Computed values

anhydrite II (CaSO4) | the study of doping limits (r²SCAN, against HSE06's band edges) | n-type doping limit below the conduction-band bottom: 2.52 eV | p-type doping limit above the valence-band top: 0.48 eV | lower doping limit: 0.48 eV
BaNb4O11 in No. 182 | the study of doping limits (r²SCAN, against HSE06's band edges) | n-type doping limit below the conduction-band bottom: 0.48 eV | p-type doping limit above the valence-band top: 2.11 eV
Cu2Hg3S4 in No. 15 | the study of doping limits (r²SCAN+rVV10, against HSE06's band edges) | n-type doping limit below the conduction-band bottom: 0.14 eV | p-type doping limit above the valence-band top: 0.01 eV | higher doping limit: 0.14 eV
double perovskite La2MgSnO6 | the study of doping limits (r²SCAN, against HSE06's band edges) | n-type doping limit below the conduction-band bottom: 2.25 eV | p-type doping limit above the valence-band top: 1.56 eV
CdSnAsP in I212121 | the study of doping limits (r²SCAN, against HSE06's band edges) | n-type doping limit below the conduction-band bottom: -0.656 eV | p-type doping limit above the valence-band top: 0.05 eV
ZnInAlS4 in I-4 | the study of doping limits (r²SCAN+rVV10, against HSE06's band edges) | n-type doping limit below the conduction-band bottom: 0.54 eV | p-type doping limit above the valence-band top: 1.32 eV | lower doping limit: 0.54 eV
TbBiO2Cl2 in No. 99 | the study of doping limits (r²SCAN+rVV10, against HSE06's band edges) | n-type doping limit below the conduction-band bottom: 0.37 eV | p-type doping limit above the valence-band top: 0.66 eV
CaF2 in No. 225 | the study of doping limits (r²SCAN, against HSE06's band edges) | n-type doping limit below the conduction-band bottom: 0.18 eV | p-type doping limit above the valence-band top: 0.40 eV
KBS2 in R-3c | the study of doping limits (r²SCAN+rVV10, against HSE06's band edges) | n-type doping limit below the conduction-band bottom: 0.77 eV
Ba3Ga4O9 in No. 2 | the study of doping limits (r²SCAN, against HSE06's band edges) | n-type doping limit below the conduction-band bottom: 0.05 eV | p-type doping limit above the valence-band top: 1.11 eV
BaSn3O4 in P-62c | the study of doping limits (r²SCAN, against HSE06's band edges) | n-type doping limit below the conduction-band bottom: 0.52 eV | p-type doping limit above the valence-band top: 0.22 eV | lower doping limit: 0.22 eV
Ga3O3N in No. 166 | the study of doping limits (r²SCAN, against HSE06's band edges) | n-type doping limit below the conduction-band bottom: -0.11 eV | p-type doping limit above the valence-band top: 2.75 eV